Computed values

Q: What does r²SCAN give for C on Si's site next to Ge on Si's site in β-Si3N4 (P63/m) (charge -2, atom: N with 1 C at 1.48 Å, 1 Si at 1.72 Å and 1 Ge at 1.86 Å, 1.5 Å from the defect)?
A: The N Bader charge q (ground state) is -1.69 e and the shift in the QTAIM atomic charge of N from its value in the defect-free crystal is 0.64 e.